DFT results

Formula & Case & Method & Remark & Result \\
\hline
gas-phase formation of TaF4I and SiH2FI from TaF5 and SiH2I2 via ligand exchange & - & ωB97X-D3(BJ) & - & reaction entropy at 298 K and 1 bar 13.3 J/(mol K); zero-point contribution to the reaction enthalpy 1.2 kJ/mol \\
gaseous WHCl2⁻ & quintet, anion of: dichlorohydridotungsten & ωB97X-D3(BJ) & - & zero-point energy 0.187 eV \\
4H-SiC (P63mc) with Ga on 2.08% of the Si sites (1.0×10²¹ cm⁻³) & periodic array of neutral dopants, site beside 4 C (hexagonal), at the undoped r2SCAN lattice, site symmetry 3m, no spin-orbit coupling & TASK on r²SCAN geometries & the same calculation in HSE06 missed its lab check; another form is close in energy, and other methods may prefer it & optical effective mass (undoped host with as many holes in rigid bands) 1.02 m_e; unscreened plasma energy (undoped host with as many holes in rigid bands) 1.17 eV \\
(010)-oriented 180° domain boundary in polar orthorhombic HfO2, space group Pca2_1 & tetragonal displacement pattern conserved, zero shift between polar layers, (εa, εb) = (+3%, 0%) perpendicular to P & HSE06 on r²SCAN+rVV10 geometries & not checked against measurements & theoretical band gap (of a single domain, on the supercell's k-mesh) 6.13 eV; theoretical band gap (with the walls, on the supercell's k-mesh) 5.86 eV; valence band edge relative to a single domain's 0.30 eV; conduction band edge relative to a single domain's 0.04 eV \\